DFT results

| crystal | space group | case | theory | remark | substitutional energy [eV] |
|---|---|---|---|---|---|
| Ni4Ti3 | No. 148 | Ta on the Ti site, sublattice concentration 1/12 | r2SCAN+SOC | doubtful: it includes the strain energy of another functional's geometry | 0.46 |
| CrVO4-type VInO4 | - | Sc on the vanadium site, sublattice concentration 1/6 | r²SCAN | - | 3.33 |
| GaAuS2 | No. 166 | As on the S site, sublattice concentration 1/14 | PBEsol | - | 1.92 |
| CuLaO3 | No. 167 | Ag on the Cu site, sublattice concentration 1/8 | OFR2 | doubtful: it includes the strain energy of another functional's geometry | 1.87 |